DFT results

## CdBaPF (P4/nmm, No. 129)
HSE06 results
enthalpy of formation: -2.0 eV per atom

## CoFe2Mn (I4/mmm, No. 139)
r2SCAN results
maximum atomic magnetic moment μ_max: 3.55 Bohr magnetons
net magnetization: 0.69 T
absolute spin polarisation at the Fermi level: 34 %
energy advantage of parallel spin alignment over the best alternative arrangement: -36 meV per magnetic atom

## Cu2Sc (I4/mmm, No. 139)
the RPA on the bulk modulus (on r2SCAN's orbitals) results
RPA bulk modulus: 107.7 GPa

## Ga2AgTb (Cmcm, No. 63)
r2SCAN results
enthalpy of formation: -0.5 eV per atom

## GaVTa (Cmcm, No. 63)
r2SCAN results
net magnetic moment μ: 0.0 μB per atom

## Heusler GaTiFe2 (311) surface
r2SCAN results
workfunction: 3.8 eV

## FeLi3SiO5 (Pna21, No. 33)
r2SCAN+U results
net magnetic moment μ: 0.0 μB per atom

## Nb3N2 (R-3c)
the RPA on the bulk modulus (on r2SCAN's orbitals) results
RPA bulk modulus: 282 GPa